Simulation summary

crystal  functional  remark  film material's bulk k-value (static, out-of-plane)  bulk electronic dielectric constant of the film material normal to the interface
P-3m1 La2O3 (0001) deposited on P6_3/mmc Ti (0001)  r²SCAN+rVV10  this method missed its lab check  24.9  4.42
P6_3mc BeO (11-20) deposited on P-6m2 WN (10-10)  r²SCAN+rVV10  this method missed its lab check  6.71  2.95
P2_1/c HfO2 (11-1) deposited on Im-3m Ta (100)  r²SCAN+rVV10  this method missed its lab check  16.7  4.52
P21/c HfO2(10-1) on P4/mmm TiAl(101)  r²SCAN+rVV10  this method missed its lab check  16.1  4.43
R-3m YOF(0001) on monolayer MoSe2  r²SCAN+rVV10  this method missed its lab check  11.3  3.11
P6_3mc BeO (11-20) deposited on Im-3m Mo (100)  r²SCAN+rVV10  this method missed its lab check  6.71  2.95
C2/c Ta2O5 (111) deposited on Fm-3m Ni (110)  r²SCAN+rVV10  this method missed its lab check  26.0  5.01
Fm-3m SrF2 (111) deposited on P4_2/mnm MoO2 (001)  r²SCAN+rVV10  this method missed its lab check  6.49  2.18
Fd-3m La2Hf2O7 (110) deposited on Fm-3m Rh (110)  r²SCAN+rVV10  this method missed its lab check  24.9  4.33
Fd-3m La2Hf2O7 (110) deposited on Im-3m Mo (110)  r²SCAN+rVV10  this method missed its lab check  24.9  4.33
Pmc21 ScAlN2(110) on Fm-3m Al(110)  r²SCAN+rVV10  this method missed its lab check  10.3  5.37
P2_1/c HfO2 (10-1) deposited on Fm-3m Pt (100)  r²SCAN+rVV10  this method missed its lab check  16.1  4.43
P4/nmm LaOBr(001) on P63/mmc Co(10-10)  r²SCAN+rVV10  this method missed its lab check  11.1  4.27
Fm-3m HfO2 (110) (distorted by relaxation) deposited on P4_2/mnm MoO2 (100)  r²SCAN+rVV10  this method missed its lab check  31.9  4.93
C2/c Ta2O5(100) on monolayer WS2  r²SCAN+rVV10  this method missed its lab check  28.0  5.12
Fm-3m SrF2 (111) deposited on 1L-SnS2  r²SCAN+rVV10  this method missed its lab check  6.49  2.18
P21/c La2SiO5(010) on Im-3m W(100)  r²SCAN+rVV10  this method missed its lab check  14.5  3.65
P6_3mc AlN (11-20) deposited on Im-3m Nb (100)  r²SCAN+rVV10  this method missed its lab check  7.74  4.19
R-3m YOF (0001) deposited on Fm-3m Pt (100)  r²SCAN+rVV10  this method missed its lab check  11.3  3.11
P4_12_12 SiO2 (101) deposited on 1L-MoS2  r²SCAN+rVV10  this method missed its lab check  4.01  2.25
Pca21 ZrO2(210) on Fm-3m Al(111)  r²SCAN+rVV10  this method missed its lab check  22.7  5.02
I-42d SiO2(001) on P42/mnm MoO2(001)  r²SCAN+rVV10  this method missed its lab check  4.02  2.21
P-3m1 Ca(OH)2 (0001) deposited on Fm-3m Ir (111)  r²SCAN+rVV10  this method missed its lab check  4.34  2.49
R-3c LaAlO3 (01-12) deposited on Fm-3m Ni (100)  r²SCAN+rVV10  this method missed its lab check  25.7  4.44
P4/nmm LaOBr (001) deposited on Pm-3m RuAl (100)  r²SCAN+rVV10  this method missed its lab check  11.1  4.27
R-3m YOF (01-12) deposited on I4_1/amd Mo2N (101), which rearranged  r²SCAN+rVV10  this method missed its lab check  12.1  3.31
Cmc2_1 Si2N2O (010) deposited on Fm-3m Au (111)  r²SCAN+rVV10  this method missed its lab check  6.12  3.27
P3121 GeO2(10-10) on Im-3m W(110)  r²SCAN+rVV10  this method missed its lab check  6.02  2.99
R-3m YOF (01-12) deposited on Fm-3m Au (111)  r²SCAN+rVV10  this method missed its lab check  12.1  3.31
P4_2/mnm TiO2 (101) deposited on P4_2/mnm IrO2 (101)  r²SCAN+rVV10  this method missed its lab check  476  7.46
P42/nmc HfO2(001) on Fm-3m Cu(100)  r²SCAN+rVV10  this method missed its lab check  16.9  4.48